Computed values

[HSE06 hybrid DFT] orthorhombic ScCuBaTe3 (space group Cmcm): theoretical least direct gap = 1.27 eV, theoretical band gap with spin-orbit coupling = 0.61 eV